Computed values

rhombohedral CdGeO3 (R-3c), (11-20) face, film thickness 5.3 Å
functional: DFT (r2SCAN)
γ_surf: 0.80 J m⁻²

MnSb4 (C2/m), (110) surface, 11.8 Å film
functional: PET-OMat-S (machine-learned potential)
γ_surf: 0.64 J m⁻²

tetragonal Bi2OSe2 (P4/nmm), (100) face, film thickness 8.1 Å
functional: DFT (PBE)
remark: doubtful: it includes the strain energy of another functional's geometry
γ_surf: 0.25 J m⁻²

Cr2NCl (P3m1), (11-20) surface, 9.4 Å film
functional: PET-OMat-S (machine-learned potential)
γ_surf: 0.60 J m⁻²